Compound, Case, Method, Shortest adsorbate-to-substrate N–Rh bond distance [angstrom], Nitrogen–oxygen bond length in the adsorbate [angstrom]
NO on the (111) surface of rhodium precovered with 3.0 CH2CHCH2 species per nm², periodic surface cell of 1.01 square nanometres, rev-vdW-DF2, 2.01, 1.23